First-principles data

| Compound | Symmetry | Method | Remark | Result | experiment |
|---|---|---|---|---|---|
| SiGe (31.25% Ge)/SiGe (50% Ge) heterojunction, pseudomorphic on Si0.5Ge0.5(001) | - | HSE06+SOC | - | electron barrier from Si0.6875Ge0.3125 into Si0.5Ge0.5 0.187 eV; hole barrier from Si0.6875Ge0.3125 into Si0.5Ge0.5 -0.111 eV; calculated band gap E_g of Si0.6875Ge0.3125 0.893 eV; calculated band gap E_g of Si0.5Ge0.5 0.968 eV | - |
| P63/mmc Ti2AlC(0001) on C2/m In2Ge2O7(110) | - | r2SCAN+rVV10 | this method failed a lab check: work of separation | separation work 4.26 J/m2 | - |
| V2AlC(0001) (P63/mmc)/AlGaAs2(100) (P-4m2) [zincblende (110)] stack | - | r2SCAN+rVV10 | this method failed a lab check: work of separation | separation work 3.01 J/m2 | - |
| In0.5Al0.1875Ga0.3125As/In0.5Al0.25Ga0.25As heterojunction, pseudomorphic on InP(001) | - | HSE06+SOC | - | electron barrier from In0.5Al0.1875Ga0.3125As into In0.5Al0.25Ga0.25As 0.0500 eV; hole barrier from In0.5Al0.1875Ga0.3125As into In0.5Al0.25Ga0.25As 0.0323 eV; calculated band gap E_g of In0.5Al0.1875Ga0.3125As 0.931 eV; calculated band gap E_g of In0.5Al0.25Ga0.25As 1.01 eV | - |
| Fm-3m Al(110) on R-3 CaSnF6(01-12), fit 2 | - | r2SCAN+rVV10 | this method failed a lab check: work of separation | separation work 0.708 J/m2 | - |
| CaF2(110) (Fm-3m) on top of AgCl(100) (Fm-3m), fit 4 | - | r2SCAN+rVV10 with HSE06 band edges | - | hole barrier from CaF2 into AgCl -3.37 eV; electron barrier from AgCl into CaF2 3.76 eV | - |
| 36H-SiC | - | hybrid DFT (HSE06) | - | calculated band gap 2.72 eV | SiC (4H, P63mc): band gap 3.23 eV (300 K) |
| Pt(111) (Fm-3m)/V2O5(001) (P21/m) interface | - | r2SCAN+rVV10 with HSE06 band edges | this method failed a lab check: a barrier's change between two metals on one substrate | n-type barrier height 0.352 eV; p-type barrier height 2.48 eV | - |
| interface between Y(0001) and CaF2(110) (fluorite structure) | - | r2SCAN+rVV10 | this method failed a lab check: a work of adhesion's change between two substrates | ideal work of separation (W_sep) 0.850 J/m2; W_ad (capped at 2γ_metal) 0.854 J/m2; contact angle 107 deg | - |
| KY4CoNi2C9 | Pmn21 | DFT (r2SCAN) | the crystal is unstable | exothermicity of the reaction with Mg(s) 0.05 eV per Mg atom | - |
| CdSe(111)A (F-43m)/ZnGeO3(0001) (R-3) stack | - | r2SCAN+rVV10 | - | separation work 0.776 J/m2; closest atomic contact across the interface 2.37 Å; interface dipole potential -0.0205 eV | - |
| LiF(100) (Fm-3m) on top of Cs2O(10-14) (R-3m), fit 2 | - | r2SCAN+rVV10 with HSE06 band edges | - | hole barrier from LiF into Cs2O -4.91 eV; electron barrier from Cs2O into LiF 4.67 eV | - |
| SrSb2O6(10-12) (P-31m) on top of In2O3(100) (Ia-3) | - | r2SCAN+rVV10 with HSE06 band edges | - | hole barrier from SrSb2O6 into In2O3 -0.507 eV; electron barrier from In2O3 into SrSb2O6 1.75 eV | - |
| CaCN2(01-12) (R-3m) on top of InSb(110) (F-43m) | - | r2SCAN+rVV10 with HSE06 band edges | - | hole barrier from CaCN2 into InSb -1.54 eV; electron barrier from InSb into CaCN2 3.22 eV | - |
| La(0001) (P63/mmc)/LaRh(001) (Cmcm) stack | - | r2SCAN+rVV10 | - | separation work 2.17 J/m2; closest atomic contact across the interface 2.46 Å; work function difference (La minus LaRh) 0.188 eV | - |
| CaS(100) (Fm-3m)/PtP2(100) (Pa-3) stack | - | r2SCAN+rVV10 | - | separation work 0.800 J/m2; closest atomic contact across the interface 2.83 Å; interface dipole potential -1.16 eV | - |
| Hf3Te2(001) (I4/mmm)/NaCl(100) (Fm-3m) stack | - | r2SCAN+rVV10 | - | closest atomic contact across the interface 3.56 Å; interface dipole potential 0.0186 eV | - |
| LaCuO2(01-12) (R-3m)/DyCl3(001) (Cmcm) stack | - | r2SCAN+rVV10 | - | separation work 0.818 J/m2; closest atomic contact across the interface 2.34 Å; interface dipole potential -2.30 eV | - |
| Pnma PdSi(011) on I4/mmm Ba2SnO4(001) | - | r2SCAN+rVV10 | - | closest atomic contact across the interface 1.60 Å; interface dipole potential 3.53 eV | - |
| HfO2(001) (Pbca)/CaTe(100) (Fm-3m) stack | - | r2SCAN+rVV10 | - | separation work 1.03 J/m2; closest atomic contact across the interface 2.26 Å; interface dipole potential 0.820 eV | - |
| Cu3Al(100) (Pmmn)/B6O(10-11) (R-3m) stack | - | r2SCAN+rVV10 | - | closest atomic contact across the interface 1.83 Å; interface dipole potential -0.490 eV | - |
| Bi2Ir2O7 | Fd-3m | DFT (r2SCAN) | - | incompressibility 205 GPa | - |
| GeSn (12.5% Sn)/Ge heterojunction, pseudomorphic on Ge0.9Sn0.1(001) | - | HSE06+SOC | - | electron barrier from Ge0.875Sn0.125 into Ge 0.137 eV; hole barrier from Ge0.875Sn0.125 into Ge 0.0670 eV; calculated band gap E_g of Ge0.875Sn0.125 0.280 eV; calculated band gap E_g of Ge 0.484 eV | - |
| KMgF3(110) (Pm-3m) on top of ZnCN2(110) (I-42d) | - | r2SCAN+rVV10 with HSE06 band edges | - | hole barrier from KMgF3 into ZnCN2 -3.90 eV; electron barrier from ZnCN2 into KMgF3 0.975 eV | - |
| HoRh(110) (Pm-3m)/SrTe(100) (Fm-3m) interface, fit 2 | - | r2SCAN+rVV10 with HSE06 band edges | this method failed a lab check: a barrier's change between two metals on one substrate; 4f levels left out | n-type barrier height 0.145 eV; p-type barrier height 2.05 eV | - |
| BaAcFe2O5 | P4/mmm | DFT (r2SCAN) | - | G 70 GPa; E-modulus 180 GPa | - |
| Zr5Ge3/SiGe(100) contact | - | r2SCAN with HSE06 band edges | - | n-type barrier height 0.467 eV; p-type barrier height 0.568 eV | - |
| In(101) (I4/mmm)/CuScS2(11-20) (P3m1) stack, fit 2 | - | r2SCAN+rVV10 | - | closest atomic contact across the interface 2.64 Å; interface dipole potential -0.328 eV | - |
| Pm-3m SrHg(100) on Fm-3m LiF(100) | - | r2SCAN+rVV10 | this method failed a lab check: work of separation | separation work 0.281 J/m2 | - |
| Ca2Ta2O7(100) (Fd-3m)/ZrO2(001) (P42/nmc) stack | - | r2SCAN+rVV10 | - | separation work 1.49 J/m2; closest atomic contact across the interface 2.09 Å; interface dipole potential 0.653 eV | - |
| Zr2Ti2Cu2O | I4/mmm | DFT (r2SCAN) | the crystal is unstable | exothermicity of the reaction with Mg(s) 0.74 eV per Mg atom | - |
| BaNb7O9(001) (P4/mmm)/CuAl2(110) (I4/mcm) stack, fit 2 | - | r2SCAN+rVV10 | - | separation work 1.52 J/m2; closest atomic contact across the interface 1.88 Å; work function difference (BaNb7O9 minus CuAl2) -1.62 eV | - |